| Crystal | System | Functional | Remark | Result |
|---|---|---|---|---|
| otherwise H-terminated Si0.5Ge0.5(001)-(2×1), coherently strained to Si (−2.0% strain) | reaction SiH2Cl2(g) → SiH2Cl* + Cl* (dissociative adsorption) at the two atoms of one dimer (bare Ge and bare Ge), 2.36 nm² cell | RPBE//r²SCAN+rVV10 | r2SCAN+rVV10 missed its lab check on barriers; one random arrangement of the alloy | activation energy from the adsorbed state 0.43 eV; ΔE_TS with reactants at infinite separation as reference 0.65 eV; reverse reaction barrier 1.35 eV; energetic span δE, max(E_j − E_i) with state j after state i 0.65 eV |
| zinc-blende ZnS(110), with one H2S for each top Zn, a third of them split into SH and H | reaction S-H* + SiMe3(NMe2) → S-SiMe3* + HNMe2 (first ligand exchange), 1.22 nm² cell | rev-vdW-DF2//r²SCAN+rVV10 | r2SCAN+rVV10 missed its lab check on barriers; a barrierless path may exist; a higher saddle may lie on the way; a lower path may exist; the reference surface relaxed to a lower form; the saddle covers only a later part of the step | ΔE‡ (from the start of the path) 2.70 eV; ΔE_TS with reactants at infinite separation as reference 1.83 eV; E_a,rev (from adsorbed products) 0.96 eV; max(E_j − E_i) over all states i and later states j of the reaction path, including the desorbed state 2.70 eV |
| hydroxylated monoclinic HfO2(-111), with 2.3 terminal OH and 2.3 bridging OH per nm² | reaction O-H* + O-ZnEt* → (O)2Zn* + C2H6 (later ligand exchange; following O-H* + ZnEt2 → O-ZnEt* + C2H6; the grafted Zn is bonded to one O and one OH of the surface), 1.31 nm² cell | r²SCAN+rVV10 | this method missed its lab check on barriers | E_act 1.72 eV; E_a,rev (from adsorbed products) 0.92 eV |
| bare Cu(111) surface | reaction Mo(NtBu)2(NMe2)2 → Mo(NtBu)2(NMe2)* + NMe2* (Mo(NtBu)2(NMe2)2 = bis(tert-butylimido)bis(dimethylamido)molybdenum), 1.48 nm² cell | RPBE//r²SCAN+rVV10 | r2SCAN+rVV10 missed its lab check on barriers | activation barrier from the adsorbed state 0.75 eV; ΔE‡ relative to the separated reactants 2.69 eV |
| amorphous Si3N4 with 4.3 NH2 and 4.3 NH per nm² | reaction N-H* + MoCl5 → N-MoCl4* + HCl at a full inhibitor layer of 2,2,6,6-tetramethyl-3,5-heptanedione (enol) (bound by Hthd + NH2* → C11H19O2* + NH3; 1.7 per nm²), less one molecule per cell,, 1.16 nm² cell | r²SCAN+rVV10 | not checked against measurements; an unconfirmed saddle; its edge-sharing tetrahedra may be unusually reactive; one patch of a glass that a learned potential made; the adsorbed precursor is ionized, so this holds only at about one per cell; the reference layer relaxed to a lower form; the slab has a lower form | activation barrier from the adsorbed state 0.11 eV |
| amorphous SiO2 with 4.1 OH per nm² | reaction O-H* + SiMe3(OEt) → O-SiMe2(OEt)* + CH4 (first ligand exchange), 1.45 nm² cell | RPBE//r²SCAN+rVV10 | r2SCAN+rVV10 missed its lab check on barriers; a higher saddle may lie on the way; one patch of a glass that a learned potential made; the saddle covers only part of the step | activation energy from the adsorbed state 1.68 eV; ΔE_TS with reactants at infinite separation as reference 1.78 eV; E_a,rev (from adsorbed products) 2.78 eV; max(E_j − E_i) over all states i and later states j of the reaction path, including the desorbed state 1.78 eV |
| otherwise Cl-terminated Si(001)-(2×1) | reaction Br* + H* → HBr(g) (recombinative desorption) at the two atoms of one dimer (Si-Br and Si-H), 2.36 nm² cell | r²SCAN+rVV10 | this method missed its lab check on barriers; the saddle may be that of another motion | barrier height ΔE‡ 2.60 eV; activation barrier for the reverse reaction, starting from the adsorbed products 0.13 eV; overall barrier E_b (biggest climb from any state to a downstream state, up to and including desorption) 3.11 eV |
| a-AlF3 | ligand transfer F* + Hhfac → hfac* + HF, which hands hfac to a top Al atom (originally bonded to 5 F), 1.39 nm² cell | ωB97M-V//r²SCAN+rVV10 | r2SCAN+rVV10 missed its lab check on barriers; a higher saddle may lie on the way; a lower path may exist; one site of one small amorphous model; the barrier may be largely the molecule's release from another site | activation energy from the adsorbed state 1.60 eV; saddle-point energy relative to the separated reactants -0.09 eV; reverse activation barrier relative to the adsorbed products 0.08 eV |
| a-SiC:H (42 at.% H, Si40C44H60) | reaction Si-C + H2 → Si-H + H-C of one molecule with one Si-C bond, at the bond with the lowest transition state found | rev-vdW-DF2 on r²SCAN+rVV10 geometries | barely checked against measurements; the glass is a bond-switching model; probably about 0.2 eV too low, to judge by coupled cluster on molecules | activation energy relative to the molecule's lowest-energy state next to the bond 1.21 eV |
| otherwise clean Si(001)-2×1, with one P atom just under the site | reaction H* + H* → H2(g) (recombinative desorption) at neighbouring atoms of two dimers in one row (Si-H and Si-H), 2.36 nm² cell | r²SCAN+rVV10 | this method missed its lab check on barriers; a bare dimer is flat rather than buckled in some state; its electronic state is in doubt | E_act 2.42 eV; E_a,rev (from adsorbed products) 0.19 eV |
| (0001)-oriented α-Al2O3 with a hydroxylated surface, 15.3 bridge-bonded OH per nm² | reaction O-H* + Hf(NEt2)4 → O-Hf(NEt2)3* + HNEt2 (first ligand exchange), 1.37 nm² cell | HSE06-D3(BJ)//r²SCAN+rVV10 | r2SCAN+rVV10 missed its lab check on barriers; a higher saddle may lie on the way | activation energy from the adsorbed state 0.75 eV; ΔE_TS with reactants at infinite separation as reference -0.61 eV; E_a,rev (from adsorbed products) 0.02 eV |
| H-covered (0001) surface of the 4H polytype of SiC, with bilayer steps | reaction SiH3(g) + H* → SiH4(g) (abstraction by a radical) at a surface C atom at a step's edge, 2.62 nm² cell | RPBE//r²SCAN+rVV10 | r2SCAN+rVV10 missed its lab check on barriers; a barrierless path may exist | activation energy from the adsorbed state 0.76 eV; ΔE_TS with reactants at infinite separation as reference 0.84 eV; E_a,rev (from adsorbed products) 0.35 eV; max(E_j − E_i) over all states i and later states j of the reaction path, including the desorbed state 0.84 eV |
| Pt(111), with a quarter layer of O in fcc hollows (2×2) | etch step *Pt + *OH + HF(g) → *Pt-F + H2O(g) (HF turning OH into H2O; once the site has reacted with 1 HF), 1.07 nm² cell | r²SCAN+rVV10 | not checked against measurements; a lower path may exist; its electronic state is in doubt | activation energy from the adsorbed state 0.09 eV; saddle-point energy relative to the separated reactants -0.42 eV; reverse activation barrier relative to the adsorbed products 0.55 eV; largest cumulative energy rise from any state to a later one on the reaction and desorption pathway 1.47 eV |
| ZrO2(-111) (monoclinic phase, bare surface) | etch step *ZrF + HF(g) → *ZrF-F + H (on 1 O) (HF splitting its H-F bond; once the site has reacted with 1 HF), 1.33 nm² cell | r²SCAN+rVV10 | not checked against measurements; a higher saddle may lie on the way; the saddle covers only a later part of the step | ΔE‡ relative to the initial state 0.06 eV; saddle-point energy relative to the separated reactants -1.49 eV; highest overall barrier between any state and a later state on the energy profile 0.06 eV |
| a-TiO2 slab with 4.1 surface OH per nm² | reaction O-H* + MoCl5 → O-MoCl4* + HCl at a full inhibitor layer of bis(dimethylamino)dimethylsilane (bound by SiMe2(NMe2)2 + H* → SiC4H12N* + C2H7N; 2.0 per nm²), 1.46 nm² cell | rev-vdW-DF2//r²SCAN+rVV10 | not checked against measurements; one patch of a glass that a learned potential made; the adsorbed precursor is ionized, so this holds only at about one per cell | activation barrier from the adsorbed state 0.68 eV |
| RuAl(110) with a terrace F coverage of 4.0 nm⁻² | etch step *AlF + *F → AlF2(g) (the Al is an adatom, and takes F from the terrace), 1.00 nm² cell | r²SCAN+rVV10 | not checked against measurements; a higher saddle may lie on the way; r2SCAN+rVV10's magnetism here may be an artefact | E_act 0.14 eV |
| Si2N2O (amorphous) | reaction Si-O + NH3 → Si-NH2 + H-O of one molecule with one Si-O bond, at one 1.64 Å bond picked as typical, with the attacked Si bonded to 1 O and 3 N, and the leaving O to 2 Si at an angle of 114° to the bond | rev-vdW-DF2 on r²SCAN+rVV10 geometries | barely checked against measurements; a learned potential made the glass; other bonds change too; probably about 0.2 eV too low, to judge by coupled cluster on molecules; includes the molecule's move from another atom, where it may react more easily; the attacked bond doesn't fully break | activation energy relative to the molecule's lowest-energy state next to the bond 2.36 eV |
| clean Si0.75Ge0.25(001)-(2×1), coherently strained to the Si lattice constant (−1.0%) | reaction SiH4(g) → SiH3* + H* (dissociative adsorption) at the two atoms of one dimer (bare Ge and bare Ge), 2.36 nm² cell | rev-vdW-DF2//r²SCAN+rVV10 | r2SCAN+rVV10 missed its lab check on barriers; one random arrangement of the alloy | activation energy from the adsorbed state 0.72 eV; ΔE_TS with reactants at infinite separation as reference 0.39 eV; reverse reaction barrier 1.65 eV; energetic span δE, max(E_j − E_i) with state j after state i 0.72 eV |
| H-covered diamond(111) | reaction H(g) + H* → H2(g) (abstraction by a radical) at a surface C atom, 0.88 nm² cell | rev-vdW-DF2//r²SCAN+rVV10 | r2SCAN+rVV10 missed its lab check on barriers | activation energy from the adsorbed state 0.02 eV; ΔE_TS with reactants at infinite separation as reference -0.12 eV; E_a,rev (from adsorbed products) 0.26 eV; max(E_j − E_i) over all states i and later states j of the reaction path, including the desorbed state 0.07 eV |
| bare CoSi2(111), ending in a Si-Co-Si trilayer | reaction Hf(NMe2)4 → Hf(NMe2)3* + NMe2* (Hf(NMe2)4 = tetrakis(dimethylamido)hafnium), 1.10 nm² cell | rev-vdW-DF2//r²SCAN+rVV10 | r2SCAN+rVV10 missed its lab check on barriers; crowded by its periodic images | activation barrier from the adsorbed state 0.56 eV; ΔE‡ relative to the separated reactants -2.59 eV |
| Al2SiO5 (amorphous) | reaction Si-O + NH3 → Si-NH2 + H-O of one molecule with one Si-O bond, at the bond with the lowest transition state found | PBE0-D3(BJ) on r²SCAN+rVV10 geometries | barely checked against measurements; a learned potential made the glass; probably about 0.2 eV too low, to judge by coupled cluster on molecules; the search is unsure in glasses with a metal; the attacked bond doesn't fully break; includes the molecule's move from another atom, where it may react more easily | activation energy relative to the molecule's lowest-energy state next to the bond 1.21 eV |
| Al0.25Ga0.75N (10-10) surface, otherwise clean | reaction H* + H* → H2(g) (recombinative desorption) at two bonded surface atoms (Ga-H and N-H), 1.29 nm² cell | HSE06-D3(BJ)//r²SCAN+rVV10 | r2SCAN+rVV10 missed its lab check on barriers; one random arrangement of the alloy | E_act 2.54 eV; E_a,rev (from adsorbed products) 0.68 eV |
| bare GaAs(110) | reaction Hf(NMe2)4 → Hf(NMe2)3* + NMe2* (dissociative adsorption), 1.35 nm² cell | ωB97M-V//r²SCAN+rVV10 | r2SCAN+rVV10 missed its lab check on barriers; the saddle may be that of another motion | activation energy from the adsorbed state 1.01 eV; ΔE_TS with reactants at infinite separation as reference -1.21 eV; reverse reaction barrier 0.10 eV; energetic span δE, max(E_j − E_i) with state j after state i 1.01 eV |
| otherwise H-covered Si(001)-2×1 | reaction B2H6(g) → BH3* + BH3(g) (dissociative adsorption; one BH3 stays on the Ga atom) at the two atoms of one dimer (bare Si and bare Ga), 2.36 nm² cell | HSE06-D3(BJ)//r²SCAN+rVV10 | r2SCAN+rVV10 missed its lab check on barriers; the products lie above the transition state; the saddle covers only part of the step | activation energy from the adsorbed state 0.39 eV; ΔE_TS with reactants at infinite separation as reference -0.05 eV; max(E_j − E_i) over all states i and later states j of the reaction path, including the desorbed state 0.87 eV |